DFT results

According to PBEsol ΔSCF on r²SCAN+rVV10 geometries, a C atom (bonded to 2 H, and to O and Si of the surface) of intact adsorbed CH2 on α-quartz SiO2(0001) with 9.7 geminal silanols per nm² (coverage 0.70 per nm²) (remark: its lab check passed, but had no case like this; at best metastable, as a reacted form is lower) has a C 1s core-level binding energy (CLBE, from the surface's pre-adsorption vacuum level, aligned to one measured peak) of 291.56 eV.